Simulation summary

Q: What does DFT-r2SCAN give for a neutral As-on-In antisite in InGa2As3 (space group Pmm2) (24-atom cell)?
A: The mean outward relaxation of the nearest neighbours around the defect is -0.001 angstrom and the maximum host-atom displacement is 0.054 angstrom.

Task: estimate the DFT-r2SCAN result for the Tl_La^{0} defect in Hg2LaTl (space group Fm-3m, no. 225) (32-atom simulation cell).
Answer: mean outward relaxation of the nearest neighbours around the defect -0.085 angstrom and maximum host-atom displacement 0.085 angstrom

Q: What does DFT-r2SCAN give for the V_P^{0} defect (next to 1 Al and 3 Ga) in Al2GaP3 (space group P3m1, no. 156) (24-atom simulation cell)?
A: The mean outward relaxation of the nearest neighbours around the defect is -0.121 angstrom and the maximum host-atom displacement is 0.281 angstrom.

Q: What does DFT-r2SCAN give for a neutral In vacancy (next to 3 As and 1 Sb) in In3AlAs3Sb (space group Pmm2) (32-atom cell)?
A: The mean outward relaxation of the nearest neighbours around the defect is -0.358 angstrom and the maximum host-atom displacement is 0.581 angstrom.

Q: What does DFT-PBEsol give for the Ge_Ru^{0} defect in CeGe2Ru2 (space group I4/mmm, no. 139) (25-atom simulation cell)?
A: The mean outward relaxation of the nearest neighbours around the defect is 0.125 angstrom and the maximum host-atom displacement is 0.126 angstrom.

Task: estimate the DFT-r2SCAN result for the V_Ti^{0} defect (next to 4 Al and 8 Ti) in AlCuTi4 (space group P4/mmm, no. 123) (24-atom simulation cell).
Answer: mean outward relaxation of the nearest neighbours around the defect -0.043 angstrom and maximum host-atom displacement 0.101 angstrom

Q: What does DFT-r2SCAN give for the V_Sc^{0} defect in Co3Sc2Si (space group P6_3/mmc, no. 194) (36-atom simulation cell)?
A: The mean outward relaxation of the nearest neighbours around the defect is -0.045 angstrom and the maximum host-atom displacement is 0.753 angstrom.

Q: What does DFT-r2SCAN give for the V_H^{0} defect (site 1 of 2) in beta-H3RbSi (30-atom simulation cell)?
A: The mean outward relaxation of the nearest neighbours around the defect is -0.071 angstrom and the maximum host-atom displacement is 0.096 angstrom.

Task: estimate the DFT-r2SCAN result for the V_S^{0} defect (site 1 of 2) in Cd3S2Te (space group P3m1, no. 156) (24-atom simulation cell).
Answer: mean outward relaxation of the nearest neighbours around the defect -0.200 angstrom and maximum host-atom displacement 0.822 angstrom

Q: What does DFT-r2SCAN give for the Vac_Ge^{0} defect in GeV7 (space group I4/mmm, no. 139) (32-atom simulation cell)?
A: The mean outward relaxation of the nearest neighbours around the defect is -0.143 angstrom and the maximum host-atom displacement is 0.143 angstrom.

Task: estimate the DFT-r2SCAN result for the V_Mg^{0} defect in MgPt3 (space group I4/mmm, no. 139) (32-atom simulation cell).
Answer: mean outward relaxation of the nearest neighbours around the defect -0.042 angstrom and maximum host-atom displacement 0.050 angstrom

Q: What does DFT-r2SCAN give for the V_Se^{0} defect in Hg2SeTe2Zn (space group P3m1, no. 156) (24-atom simulation cell)?
A: The mean outward relaxation of the nearest neighbours around the defect is -0.192 angstrom and the maximum host-atom displacement is 2.478 angstrom.

Task: estimate the DFT-HSE06 result for the V_P^{0} defect (next to 2 Al and 2 Ga) in Al4Ga3P7 (space group R3, no. 146) (28-atom simulation cell).
Answer: mean outward relaxation of the nearest neighbours around the defect -0.174 angstrom and maximum host-atom displacement 0.298 angstrom

Task: estimate the DFT-r2SCAN result for the Al_Y^{0} defect in Al2Cu3Y (space group Cmcm, no. 63) (24-atom simulation cell).
Answer: mean outward relaxation of the nearest neighbours around the defect -0.183 angstrom and maximum host-atom displacement 1.341 angstrom

Task: estimate the DFT-r2SCAN result for the V_C^{0} defect in CInNbTa (space group P-6m2, no. 187) (32-atom simulation cell).
Answer: mean outward relaxation of the nearest neighbours around the defect -0.047 angstrom and maximum host-atom displacement 0.062 angstrom

Q: What does DFT-r2SCAN give for the V_Cu^{0} defect in CuInNi2 (space group I-4m2, no. 119) (32-atom simulation cell)?
A: The mean outward relaxation of the nearest neighbours around the defect is -0.004 angstrom and the maximum host-atom displacement is 0.231 angstrom.

Q: What does DFT-r2SCAN give for the Ti_Ni^{0} defect in NiSi4Ti (space group C2/m, no. 12) (36-atom simulation cell)?
A: The mean outward relaxation of the nearest neighbours around the defect is 0.120 angstrom and the maximum host-atom displacement is 0.403 angstrom.

Task: estimate the DFT-r2SCAN result for the V_Cd^{0} defect (site 1 of 2) in ordered Mg0.25Cd0.75O (space group Cmmm, no. 65) (32-atom simulation cell).
Answer: mean outward relaxation of the nearest neighbours around the defect 0.151 angstrom and maximum host-atom displacement 0.153 angstrom

Q: What does DFT-r2SCAN give for a neutral Si vacancy (next to 1 Hf, 4 Mo and 5 Si) in HfWMo2Si8 (space group Cmmm) (24-atom cell)?
A: The mean outward relaxation of the nearest neighbours around the defect is 0.017 angstrom and the maximum host-atom displacement is 0.124 angstrom.

Q: What does DFT-PBEsol give for the Ti_Zr^{0} defect (site 3 of 3) in C5MoTiZr3 (space group Cm, no. 8) (30-atom simulation cell)?
A: The mean outward relaxation of the nearest neighbours around the defect is -0.073 angstrom and the maximum host-atom displacement is 0.102 angstrom.

Task: estimate the DFT-PBEsol result for the V_Ni^{0} defect in Ni4UZn (space group F-43m, no. 216) (24-atom simulation cell).
Answer: mean outward relaxation of the nearest neighbours around the defect -0.076 angstrom and maximum host-atom displacement 0.135 angstrom

Q: What does DFT-r2SCAN give for the V_Mg^{0} defect (next to 1 S and 3 Te) in Mg2STe6Zn5 (space group R3m, no. 160) (42-atom simulation cell)?
A: The mean outward relaxation of the nearest neighbours around the defect is -0.205 angstrom and the maximum host-atom displacement is 0.258 angstrom.

Q: What does DFT-r2SCAN give for the V_Si^{0} defect in Pd2Si2Zr (space group I4/mmm, no. 139) (25-atom simulation cell)?
A: The mean outward relaxation of the nearest neighbours around the defect is -0.132 angstrom and the maximum host-atom displacement is 0.328 angstrom.

Task: estimate the DFT-r2SCAN result for the V_Ir^{0} defect in IrMo3Ta4 (space group Pmmm, no. 47) (32-atom simulation cell).
Answer: mean outward relaxation of the nearest neighbours around the defect -0.061 angstrom and maximum host-atom displacement 0.066 angstrom

Q: What does DFT-r2SCAN give for the Bi_Fe^{0} defect in BiFeO4 (space group I4_1md, no. 109) (36-atom simulation cell) (remark: doubtful: the cells may be in different spin or electronic states, so their differences needn't come from the stated change)?
A: The mean outward relaxation of the nearest neighbours around the defect is 0.196 angstrom and the maximum host-atom displacement is 0.256 angstrom.

Task: estimate the r²SCAN+rVV10 result for the Pb_Sr^{0} defect in Cl2O2Pb2Sr (space group C2/m, no. 12) (28-atom simulation cell).
Answer: mean outward relaxation of the nearest neighbours around the defect 0.023 angstrom and maximum host-atom displacement 0.052 angstrom

Task: estimate the DFT-r2SCAN result for the V_Ni^{0} defect in perovskite F3KNi (space group Pm-3m, no. 221) (40-atom simulation cell).
Answer: mean outward relaxation of the nearest neighbours around the defect 0.185 angstrom and maximum host-atom displacement 0.185 angstrom

Task: estimate the DFT-r2SCAN result for the Al_Ti^{0} defect in Al5Ti2 (space group I4/mmm, no. 139) (35-atom simulation cell).
Answer: mean outward relaxation of the nearest neighbours around the defect -0.026 angstrom and maximum host-atom displacement 0.095 angstrom

Q: What does DFT-PBEsol give for the V_Ge^{0} defect in Ge2Mn2Yb (space group I4/mmm, no. 139) (25-atom simulation cell)?
A: The mean outward relaxation of the nearest neighbours around the defect is -0.087 angstrom and the maximum host-atom displacement is 0.097 angstrom.

Task: estimate the DFT-r2SCAN result for the V_Co^{0} defect in CoFeTa4 (space group I422, no. 97) (24-atom simulation cell).
Answer: mean outward relaxation of the nearest neighbours around the defect -0.012 angstrom and maximum host-atom displacement 0.024 angstrom

Q: What does DFT-r2SCAN give for the V_O^{0} defect in KLaO2 (space group P6_3/mmc, no. 194) (32-atom simulation cell)?
A: The mean outward relaxation of the nearest neighbours around the defect is 0.067 angstrom and the maximum host-atom displacement is 0.104 angstrom.

Task: estimate the DFT-r2SCAN result for the Mo_Ir^{0} defect in Ir3Mo2Rh3 (space group P-6m2, no. 187) (24-atom simulation cell).
Answer: mean outward relaxation of the nearest neighbours around the defect -0.004 angstrom and maximum host-atom displacement 0.024 angstrom